Calculated properties

At the r2SCAN meta-GGA level, Li3LaCrN3 (R-3) shows a density of 4.70 g/cm³, an energy above competing phases of 35 meV/atom and a cohesive energy of 4.20 eV/atom.
According to r²SCAN+rVV10, Tl2MgSe2 (P-3m1) has a volume of 27.2 Å³/atom.
According to HSE06 hybrid DFT, KMo2F7 (C2) has a theoretical band gap of 3.97 eV.
According to DFT (PBE), Cs3K2NaSb2 (Pmn21) has a density of 3.23 g/cm³, an energy above competing phases of 11 meV/atom and a cohesive energy of 1.69 eV/atom.